Task: estimate the GGA-PBEsol result for a (100)-cut slab of CuLi5O4 (about 10 Å thick (on the ordered crystal's own axes)).
Answer: ionization potential 4.3 eV

Task: estimate the r2SCAN+D3(BJ) result for a 2D form of SSb4Te5 (Cm) (2 layers) (remark: doubtful).
Answer: ionization potential 4.6 eV